YAu3Ge in P4mm by PET-MAD-S 1.6 (machine-learned potential) -> stiffness matrix element C44 28.61 GPa, VRH Poisson's ratio 0.383, polycrystalline longitudinal sound velocity 3.421 km/s, aggregate shear-wave velocity VS 1.491 km/s, elastic Debye temperature θD 184.1 K
TlRbCs2Cl4 in No. 139 by PET-OMat-S+D3(BJ) (machine-learned potential) -> stiffness matrix element C44 3.81 GPa, highest Γ-point phonon frequency of the simulation cell 137.5 cm⁻¹, VRH Poisson's ratio 0.310, polycrystalline longitudinal sound velocity 2.602 km/s, aggregate shear-wave velocity VS 1.366 km/s, elastic Debye temperature θD 134.7 K
IrLaMgGe2 in No. 119 by PET-MAD-S 1.6 (machine-learned potential) -> stiffness matrix element C44 57.98 GPa, VRH Poisson's ratio 0.309, polycrystalline longitudinal sound velocity 4.164 km/s, aggregate shear-wave velocity VS 2.188 km/s, elastic Debye temperature θD 270.1 K
CuNiLa2Ge2 in No. 187 by PET-OMat-S (machine-learned potential) -> stiffness matrix element C44 32.89 GPa, VRH Poisson's ratio 0.342, polycrystalline longitudinal sound velocity 4.030 km/s, aggregate shear-wave velocity VS 1.975 km/s, elastic Debye temperature θD 236.6 K